Compound	Symmetry	System	Method	Remark	Result
gas-phase ion-pair formation e⁻ + SiCl2(NCMe) → SiCl(NCMe)⁺ + Cl⁻ + e⁻	-	NCMe: acetonitrile	B2GP-PLYP-D3(BJ)//ωB97X-D3(BJ)	not checked against measurements	thermochemical reaction threshold ΔE(0 K) 6.58 eV
gaseous As(SiH3)3	-	name: tris(silyl)arsine	ωB97M-V//ωB97X-D3(BJ)	-	E(cation//cation) − E(cation//neutral) -1.14 eV
a-Al2O3 (7.2 OH/nm²)	-	reaction Mo(cht)(CO)3 → Mo(cht)(CO)2* + CO (Mo(cht)(CO)3 = tricarbonyl(cycloheptatriene)molybdenum) at a full inhibitor layer of (dimethylamino)trimethylsilane (bound by SiMe3(NMe2) + H* → SiC3H9* + C2H7N; 2.7 per nm²), less one molecule per cell,, 1.11 nm² cell	r2SCAN+rVV10	an unconfirmed saddle; one patch of a glass that a learned potential made; the slab has a lower form	Mo–O distance of the forming or breaking bond in the activated complex 2.23 Å; Mo–C distance of the forming or breaking bond in the activated complex 2.74 Å
low-density amorphous InGaZnO4 (5.24 g/cm³)	-	H on metal at an O vacancy holding one H (charge -1; with two electrons trapped on metals)	HSE06 on r2SCAN geometries	such values missed their lab check, which had only other elements; a learned potential made the glass; some sites may ionize in a larger cell; some sites include a lasting rearrangement of the glass; most sites are probably less stable than at charge +1	mean abs(C_Q) for ²H over 24 sites 0.070 MHz; ²H C_Q magnitude (min. of 24 sites) 0.041 MHz; upper end of the range of ²H C_Q magnitudes at 24 sites 0.098 MHz; standard deviation (1σ) of the magnitude of the ²H quadrupolar coupling constant C_Q over 24 sites 0.015 MHz; size of the quadrupole coupling C_Q of ²H (mean over the 4 sites where it's bonded to 1 Ga) 0.078 MHz; size of the quadrupole coupling C_Q of ²H (mean over the 9 sites where it's bonded to 1 Ga and 1 Zn) 0.072 MHz
Zr–N bond cleavage in Zr(OH)3-NH2 (a cluster model of the oxidized zirconium nitride surface) by F⁻ in aqueous solution	-	3 further explicit waters, etchant at 1 mol/L, a path on which the metal first binds the new group	DLPNO-CCSD(T)/CBS//B3LYP-D4 plus ωB97M-V/SMD solvation	this method missed its lab check; the metal has fewer neighbors than in many solids, so may react far more easily than its film; the metal may hold too few waters; ωB97M-V's barriers on metals are below measured ones	ΔG‡ at 25 °C (maximum rise in G from the reactants or any prior minimum) 43.0 kJ/mol; base-10 logarithm of the per-bond Eyring rate in s⁻¹ at 25 °C and an etchant concentration of 1 mol L⁻¹ 5.3
gas-phase reaction Ga(OEt)3 + H2S → Ga(OEt)2(SH) + EtOH	-	-	ωB97M-V//PBE0-D3(BJ)	not checked against measurements; the reactants first form a complex; the barrier from the reactants' complex may be much higher	Δ‡H (one step, 298 K, from separated reactants) -18.8 kJ/mol; Δ‡G (one step, 298 K, 1 bar, from separated reactants) 27 kJ/mol; Δ‡G (one step, 500 K, 1 bar, from separated reactants) 59 kJ/mol; Δ‡G (one step, 700 K, 1 bar, from separated reactants) 91 kJ/mol
the gas-phase dissociative electron attachment e⁻ + NEt3 → CH3CH2N(CH2)CH2CH3 + CH3⁻	-	parent molecule: triethylamine	B2GP-PLYP-D3(BJ)//ωB97X-D3(BJ)	not checked against measurements	thermochemical reaction threshold ΔE(0 K) 3.30 eV
the aqueous cleavage of the Si-N bond of Si(NHSiH3)2(OH)-NHSiH3 (a cluster model of silicon nitride) by OH⁻	-	3 further explicit waters, etchant at 1 mol/L, associative path	ωB97M-V/SMD//B3LYP-D4	this method missed its lab check	relative electronic energy of the product complex (separated reactants set to zero) -102.2 kJ/mol
amorphous-phase Ga2O3	-	O atom (bonded to 3 Ga; 2.40 Å from the defect) at an O vacancy holding two H (charge 0; as two H on metals; the missing O was bonded to 3 Ga; nearest metals Ga at 1.6 Å, Ga at 1.8 Å, Ga at 2.7 Å, Ga at 2.8 Å and Ga at 3.4 Å)	r2SCAN meta-GGA	such values missed their lab check; a learned potential made the glass	¹⁷O quadrupole coupling constant (C_Q) 5.87 MHz; asymmetry parameter η of the electric field gradient tensor 0.18
trinickel silicide	Pm-3m, cubic	B_{i} defect, under 1 bar each of B2H6 and H2, if no compound forms	r2SCAN+rVV10 on rescaled r2SCAN geometries	not checked against measurements	log₁₀ solubility of B (B/host atomic ratio) at 100 °C -7.0
SiI3OH* → SiI2OH* + I* on the Si-terminated (10-11) surface of hexagonal MoSi2	-	-	harmonic transition-state theory on rev-vdW-DF2	this method missed its lab check on barriers; the surface itself rearranges	log10 of the reverse rate constant in s⁻¹ at 300 °C, per site at unit coverages -6.0
SiMe3(NMe2) adsorbed on fluorinated monoclinic ZrO2(-111), with 18.0 F per nm²	-	coverage 0.75 per nm², intact	rev-vdW-DF2//r2SCAN+rVV10	not checked against measurements; the surface is metastable, as it has a lower form; a bond of the surface opens	binding energy to the surface (negative if bound) -0.59 eV